DFT results

CaPt3Cu2 [No. 191], keeping the BaPt3Cu2 lattice / HSE12s+SOC (remark: doubtful) / average DOS within approximately ±0.2 eV of the Fermi level 0.290 states/eV per atom
alpha′-Ag3In, sheared by +3.6% between the [110] and [001] axes / r2SCAN+rVV10 / average DOS within approximately ±0.2 eV of the Fermi level 0.284 states/eV per atom / ⟨v_F⟩ 12.75 10⁵ m/s / τ 1.155 GPa
Hf2GeN [No. 194] / HSE12s / average DOS within approximately ±0.2 eV of the Fermi level 0.298 states/eV per atom
Ba2N2F [C2/c], -2% biaxial strain in the (001) plane / PBEsol / average DOS within approximately ±0.2 eV of the Fermi level 0.348 states/eV per atom / average in-plane normal stress (+ tensile, − compressive) -1.878 GPa
NiAgBi4 [No. 123] / r2SCAN+rVV10 / average DOS within approximately ±0.2 eV of the Fermi level 0.378 states/eV per atom
WPt2Ni [No. 119], keeping the TaPt2Ni lattice / N12 / average DOS within approximately ±0.2 eV of the Fermi level 0.693 states/eV per atom / ⟨v_F⟩ 3.747 10⁵ m/s / largest local spin magnetic moment μ_spin 0.000 μ_B
Na2HgTe2 [P21/m] / SG4 / average DOS within approximately ±0.2 eV of the Fermi level 0.274 states/eV per atom
Ti2CoGa [No. 216] / LDA / average DOS within approximately ±0.2 eV of the Fermi level 1.159 states/eV per atom / ⟨v_F⟩ 1.403 10⁵ m/s / spin polarization near the Fermi level 72.34 % / largest local spin magnetic moment μ_spin 0.939 μ_B
Ge3S4Te2 [No. 156] / sX-LDA / average DOS within approximately ±0.2 eV of the Fermi level 0.410 states/eV per atom
MgZr3 [No. 139] / PBEsol (remark: doubtful: the average over energy may be far from the value at the Fermi level itself, and can even change the other way) / average DOS within approximately ±0.2 eV of the Fermi level 0.773 states/eV per atom
Li2ZrP2 [No. 164] / MS2 / average DOS within approximately ±0.2 eV of the Fermi level 0.050 states/eV per atom
NbTiN [No. 129] / PBEsol / average DOS within approximately ±0.2 eV of the Fermi level 0.383 states/eV per atom / modulus of rigidity (Hill average) 93.71 GPa / E_Hill 245.2 GPa / elastic constant C11 376.1 GPa / elastic constant C12 195.4 GPa / elastic constant C13 141.5 GPa
VNbP2 [No. 26] / optB88-vdW / average DOS within approximately ±0.2 eV of the Fermi level 0.529 states/eV per atom
ZrHfMo [No. 107], keeping the ZrNbMo lattice / r2SCAN+rVV10 / average DOS within approximately ±0.2 eV of the Fermi level 1.363 states/eV per atom / ⟨v_F⟩ 3.351 10⁵ m/s
Ir3Li [P4/mmm], on the lattice of Ir3Zn / r2SCAN (remark: doubtful) / average DOS within approximately ±0.2 eV of the Fermi level 0.673 states/eV per atom
BaPt4Cd [No. 216], biaxial ε_∥ = -1%, (001) plane / r2SCAN-L / average DOS within approximately ±0.2 eV of the Fermi level 0.727 states/eV per atom / strain-induced change in total energy 2.369 meV/atom / average in-plane normal stress (+ tensile, − compressive) -1.736 GPa
HfTiNbGa [No. 99] / r2SCAN+SOC / average DOS within approximately ±0.2 eV of the Fermi level 0.957 states/eV per atom / ⟨v_F⟩ 3.605 10⁵ m/s
SrPdP [P-6m2] / HSE06 / average DOS within approximately ±0.2 eV of the Fermi level 0.321 states/eV per atom / ⟨v_F⟩ 7.926 10⁵ m/s
zinc silicon diarsenide (ZnSiAs2) [No. 160] / LDA / average DOS within approximately ±0.2 eV of the Fermi level 0.135 states/eV per atom
TaRu [Pnma] / LDA / average DOS within approximately ±0.2 eV of the Fermi level 0.824 states/eV per atom
La3Sb2Te [No. 164] / WC / average DOS within approximately ±0.2 eV of the Fermi level 0.396 states/eV per atom
Hf6PtAl2 [No. 189], biaxial ε_∥ = -2%, (11-20) plane / rMS-RPBEl / average DOS within approximately ±0.2 eV of the Fermi level 0.815 states/eV per atom / strain-induced change in total energy 11.51 meV/atom / average in-plane normal stress (+ tensile, − compressive) -4.649 GPa
CdSnS2 [P4/mmm] / SCAN / average DOS within approximately ±0.2 eV of the Fermi level 0.149 states/eV per atom
Li8Al [No. 139] / PBEsol+D3(BJ) (remark: doubtful) / average DOS within approximately ±0.2 eV of the Fermi level 0.412 states/eV per atom
AuSb2 [Pnnm] / r2SCAN / average DOS within approximately ±0.2 eV of the Fermi level 0.449 states/eV per atom
RuRhGaGe [F-43m] / AM05 / average DOS within approximately ±0.2 eV of the Fermi level 0.268 states/eV per atom / ⟨v_F⟩ 3.877 10⁵ m/s / direction-averaged Drude plasma frequency 3.901 eV / orientationally averaged ρλ figure of merit 21.91 10⁻¹⁶ Ω m²
Z-phase TaCrN, +1.5% biaxial strain in (001), no Poisson relaxation / r2SCAN+rVV10 / average DOS within approximately ±0.2 eV of the Fermi level 0.366 states/eV per atom / strain-induced change in total energy 13.08 meV/atom / average in-plane normal stress (+ tensile, − compressive) 12.43 GPa
ZrNi4Ga [No. 216] / r2SCAN / average DOS within approximately ±0.2 eV of the Fermi level 0.801 states/eV per atom / direction-averaged Drude plasma frequency 3.254 eV / orientationally averaged ρλ figure of merit 12.94 10⁻¹⁶ Ω m²
MgZrAg [P4/nmm] / AM05 / average DOS within approximately ±0.2 eV of the Fermi level 0.381 states/eV per atom
ZrNb3Al2C2 [No. 156] / r2SCAN / average DOS within approximately ±0.2 eV of the Fermi level 0.373 states/eV per atom
tantalum(II) oxide (TaO) [No. 166] / HISS / average DOS within approximately ±0.2 eV of the Fermi level 0.344 states/eV per atom / ⟨v_F⟩ 9.714 10⁵ m/s
Cu2CdVS2Se2 [Fmm2], on the lattice of Cu2CdSnS2Se2 / HISS (remark: doubtful: the run may have ended in a false, metastable or unconverged electronic or spin state) / average DOS within approximately ±0.2 eV of the Fermi level 0.168 states/eV per atom / spin polarization near the Fermi level 99.65 % / largest local spin magnetic moment μ_spin 1.827 μ_B